Calculated properties

Task: estimate the PBEsol on r²SCAN geometries result for Rh diffusion by exchange with a vacancy in titanium disilicide (TiSi2) (Fddd, orthorhombic) (Ti-site substitutional–vacancy pair, vacancy also on the Ti site, a shortest and c longest axis) (remark: not checked against measurements).
Answer: solute-vacancy binding energy (positive if they attract) 0.44 eV